Simulation summary

Calculations on GdNa2KBr6 (R3, #146) with r2SCAN+rVV10, an upper bound yield a potential well depth ΔE of the polar state of 78.0 meV per atom and a barrier height ΔE for switching the polarization from +P to −P of 98.7 meV per atom.

Calculations on Sc7V9O24 (P1) with r2SCAN+rVV10, an upper bound yield a potential well depth ΔE of the polar state of 135.7 meV per atom.